Calculated properties

r²SCAN run on Zr3CBi (space group Cmcm), (010) surface finished: vacuum work function = 4.11 eV
r²SCAN run on Mn₂Pt₅Ge (010) surface (space group Pbam, No. 55) finished: vacuum work function = 5.00 eV
r²SCAN run on C11b TaNi₂ (112) surface, no spin finished: vacuum work function = 3.80 eV
r²SCAN run on MnP-type CoP (101) surface finished: vacuum work function = 5.40 eV